First-principles data

* reaction Rh(acac)(CO)* → Rh(acac)* + CO* on Si-terminated MnP-type RhSi(011) (axes b < a < c), acac: acetylacetonate: rev-vdW-DF2 (remark: this method missed its lab check) activation barrier from the adsorbed reactant 0.97 eV
* reaction CH2NH* → CHNH* + H* on Si-terminated ZrSi2(021) (axes c < a < b): RPBE//rev-vdW-DF2 activation barrier from the adsorbed reactant 1.04 eV, energy of the transition state relative to the gas-phase reactant -0.13 eV
* the reaction Ru(cyclo[C(CHCH3)CHCHCHCH])* → Ru* + cyclo[C(CHCH3)CHCHCHCH]* on Al-terminated RuAl(100): r2SCAN+rVV10//rev-vdW-DF2 (remark: the same calculation in rev-vdW-DF2 missed its lab check; DFT didn't follow the whole path; the saddle is mainly another motion than the bond's breaking) activation barrier from the adsorbed reactant 1.31 eV
* dissociation step *CHCCH → *CHC + *CH on the (321) facet of Mo: rev-vdW-DF2 (remark: this method missed its lab check) activation barrier from the adsorbed reactant 0.70 eV
* fragmentation of the cyclic adsorbate C(CH2CH3)(SiI3)CHCHCHCH into ethyl-Cp and SiI3 adspecies on the nickel/silicon-terminated (111) facet of NiSi: rev-vdW-DF2 (remark: this method missed its lab check; the saddle is mainly another motion than the bond's breaking; further bonds break past the saddle) activation barrier from the adsorbed reactant 0.76 eV, energy of the transition state relative to the gas-phase reactant -1.12 eV
* Al(CH3O)(CH3)2(ads) → Al(CH3)2(ads) + CH3O(ads) on Al3Ta(110) with Al termination: r2SCAN+rVV10//rev-vdW-DF2 (remark: the same calculation in rev-vdW-DF2 missed its lab check) activation barrier from the adsorbed reactant 0.83 eV, energy of the transition state relative to the gas-phase reactant -1.42 eV
* CO2(a) → CO(a) + O(a) on the Ru(0001) surface with a preadsorbed oxygen density of 5.9 atoms/nm², A = 1.02 nm²: rev-vdW-DF2 (remark: this method missed its lab check on clean surfaces' barriers; the barrier may be too high, as the path starts above the reactants' lowest state) activation barrier from the adsorbed reactant 0.80 eV, reverse activation barrier from the separately adsorbed products 1.57 eV, energy of the transition state relative to the gas-phase reactant 0.48 eV
* the reaction SiH3CH3* → CH3* + SiH3* on Si/Ti-terminated Ti5Si3(0001): rev-vdW-DF2 (remark: this method missed its lab check; the program warned about an electronic state; it probably has a faster way to split) activation barrier from the adsorbed reactant 1.16 eV, energy of the transition state relative to the gas-phase reactant -1.33 eV
* NHN(a) → NH(a) + N(a) on the Ir(111) facet: RPBE//rev-vdW-DF2 activation barrier from the adsorbed reactant 1.36 eV
* reaction Co(iPr-amd)2* → Co(CH3CH(CH3)NC(CH2)NCH(CH3)CH3)(iPr-amd)* + H* on Si-terminated CoSi2(111), iPr-amd: N,N'-diisopropylacetamidinate: rev-vdW-DF2 (remark: this method missed its lab check) activation barrier from the adsorbed reactant 0.81 eV, energy of the transition state relative to the gas-phase reactant -1.83 eV
* cyclo[CCHCHCCHCH]* → CHCHCCHCHC* on W(110): RPBE//rev-vdW-DF2 activation barrier from the adsorbed reactant 0.75 eV
* reaction Co(Cp)* → Co* + (Cp)* on Co/Si-terminated CoSi(100): RPBE//rev-vdW-DF2 (remark: a much lower path may exist; DFT didn't follow the whole path) activation barrier from the adsorbed reactant 2.21 eV